Computed values

r²SCAN+rVV10 predicts that the reaction [CH3S]* + HfCl4 → Cl* + [CH3S]HfCl3 at a full inhibitor layer of methanethiol (bound by MeSH + OH* → CH3S* + H2O; 3.3 per nm²) on amorphous HfO2 with 6.7 OH per nm² (1.19 nm² cell) (remark: not checked against measurements; from a constrained structure, not a true saddle; one patch of a glass that a learned potential made; the constraint may raise the top; the products lie above the transition state) has an E_TS relative to the separated reactants of -0.53 eV.